DFT results

formula & space group & case & method & result \\
\hline
NbMoC & P4/nmm & - & r2SCAN & V/N 13.0 Å^3/atom \\
ordered FeHf0.5Ti0.5O3 & No. 146 & - & PBE & near-Fermi-level density of states (DOS, window half-width ≈ 0.2 eV) 0.493 states/eV per atom; degree of spin polarisation around EF -51.14 %; largest on-site spin moment 3.468 Bohr magnetons \\
ordered W0.75Mo0.25S0.5Se1.5 & No. 6 & +1.5% uniaxial strain along [010] & PBE+D3(BJ) & unit-cell parameter a 5.602 Å; unit-cell parameter b 3.293 Å; cell parameter along the c axis 12.60 Å; calculated density 8.471 g/cm³; avg. NN distance rNN 2.468 Å; minimum first-shell distance around Mo 2.405 Å \\
ZrSiC2 & No. 186 & - & r2SCAN & V/N 13.3 Å^3/atom \\
LaLuO3 & No. 156 & - & PBEsol & minimum optical phonon frequency ω_min at the Γ point (imaginary modes negative) 100.0 cm^-1; orientationally averaged electronic relative permittivity εr,∞ 4.606; long-wavelength refractive index n∞ averaged over polarisation directions 2.146; birefringence Δn (ne − no) -0.035 \\
ZrSe2 & P21/c & - & GFN1-xTB (tight binding) & K0 46 GPa \\
phenacite-type Ge3N4 & - & +3% uniaxial strain along [0001] & PBEsol0 & computed Eg (direct) 4.084 eV \\
Sn2GeC & No. 156 & - & LDA & formation energy from the elements 0.68 eV per atom \\